Calculated properties

Within r²SCAN, SrCa5P3At3 (space group Cm) (at 3 GPa) (remark: without LO-TO splitting) is found to have a highest optical phonon frequency at Γ of 290 cm⁻¹. Within HSE06, TiNH (space group F-43m) (on the lattice of ZrNH) (remark: without LO-TO splitting) is found to have a highest optical phonon frequency at Γ of 868 cm⁻¹. BaMgC2O6 (space group R-3) was studied in HSEsol (remark: without LO-TO splitting), where its highest optical phonon frequency at Γ equals 1523 cm⁻¹. BaSrAgBi (space group F4̄3m) (at 6 gigapascals) was studied in BLYP (remark: without LO-TO splitting), where its highest optical phonon frequency at Γ equals 109 cm⁻¹. Within PBEsol, InGa₅P₅Sb (space group P3m1) (biaxially strained by -1.2% in the (0001) plane) (remark: without LO-TO splitting) is found to have a highest optical phonon frequency at Γ of 374 cm⁻¹. In₅GaSe₃S₃ (space group P3m1) (biaxially strained by +2.25% in the (0001) plane) was studied in HSE06+D3(BJ) (remark: without LO-TO splitting), where its highest optical phonon frequency at Γ equals 283 cm⁻¹. Within PBEsol, NaScAg₂Cl₆ (space group R3) (biaxially strained by -0.75% in the (0001) plane) (remark: without LO-TO splitting) is found to have a highest optical phonon frequency at Γ of 285 cm⁻¹. Within r²SCAN, MgInAlO₄ (space group Imma) (remark: without LO-TO splitting) is found to have a highest optical phonon frequency at Γ of 670 cm⁻¹. Within PBEsol, V₂SiO₅ (space group I4₁/amd) (uniaxial [001] strain of -1.5%) (remark: without LO-TO splitting) is found to have a highest optical phonon frequency at Γ of 966 cm⁻¹. Mg₆LaHf (space group P4/mmm) was studied in PET-OMat-S (machine-learned potential) (remark: without LO-TO splitting), where its highest optical phonon frequency at Γ equals 256 cm⁻¹. L12 TiPd3 (space group Pm-3m) (+3% uniaxial strain along [111], other dimensions held) was studied in HSE06 (remark: without LO-TO splitting), where its highest optical phonon frequency at Γ equals 219 cm⁻¹. Mn₂Fe₂Ni (space group I4mm) (+1% strain along [001], no Poisson relaxation) was studied in r²SCAN (remark: without LO-TO splitting), where its highest optical phonon frequency at Γ equals 307 cm⁻¹.